Simulation summary

| Crystal | Symmetry | Method | Atomic volume [Å^3/atom] |
|---|---|---|---|
| CdZnO2 | R3m | PBE+D4 | 14 |